Simulation summary

## MnRh5In4 (P4/mmm, no. 123)
MACE-MPA-0 (machine-learned potential) results
volume: 16 Å³/atom